At the r2SCAN level, a (110) slab of Heusler ScCu2In shows a surface energy of 1.45 J/m2.
According to r2SCAN+rVV10, IrNb9Se20 (P-1, #2) has a density of 6.54 g/cm³, an energy above competing phases of 66 meV/atom, a cohesive energy of 4.98 eV/atom and a states at Fermi level of 0.34 per eV per atom.
According to r2SCAN, a (401) slab of Ti5In2 (C2/m, #12) has a surface energy of 1.67 J/m2.
According to r2SCAN+rVV10, a (13-1) slab of TlSb15Br48 (Cm, #8) has a surface energy of 0.16 J/m2.
At the r2SCAN level, interstitial Fe in NaGaO2 (Pbca) shows a binding energy of one added Fe atom of -4.22 eV, a volume that one added Fe atom takes up of 17.0 Å³ and a change of the cell's net moment with one Fe atom added of 3.59 μB.
At the r2SCAN level, ScAg4 (I4/m, #87) shows a density of 8.92 g/cm³, an energy above competing phases of -12 meV/atom, a cohesive energy of 3.29 eV/atom and a states at Fermi level of 0.36 per eV per atom.
At the r2SCAN level, TbMgNi (Cmcm) shows a density of 6.33 g/cm³, an energy above competing phases of -10 meV/atom and a states at Fermi level of 0.64 per eV per atom.
At the r2SCAN+rVV10 level, HfZr2O (Pnna, #52) shows a density of 8.87 g/cm³, an energy above competing phases of 22 meV/atom, a cohesive energy of 6.89 eV/atom and a states at Fermi level of 0.42 per eV per atom.
At the r2SCAN+rVV10 level, Mg2CdZn2Te5 (I-4m2, #119) shows a formation energy of -0.71 eV/atom.
At the r2SCAN level, a neutral Co vacancy in Mn4Co3 (R-3) shows a change of the net moment by a vacancy of -1.74 μB.
According to r2SCANh, Bi7GaSi8O28 (C2) has a magnetic moment of 0.00 μB/atom.
According to r2SCAN, a (001) slab of SrTi2Nb2O6 (P4/mmm, #123) has an adsorption energy of whole H2 in r2SCAN of -0.10 eV.
According to r2SCAN+rVV10, Sc7Cu2Te2 (Imm2, #44) has a formation energy of -0.60 eV/atom.
According to r2SCAN+rVV10, CuNb3O8 (P21/c, #14) has a magnetic moment of 0.00 μB/atom.
At the the study of a defect in HSE06 (with r2SCAN+rVV10's lattice and size correction) level, K incorporated on the Pb sublattice in PbS (Cmcm, #63) shows a defect's donor level by HSE06, below the conduction-band bottom of 1.42 eV, a defect's acceptor level by HSE06, above the valence-band top of 0.24 eV and a defect's deepest level by HSE06, from the nearer band edge of 0.24 eV.
According to r2SCAN, a (110) slab of MnPd3Cu4 (Im-3m, #229) has a surface energy of 1.57 J/m2.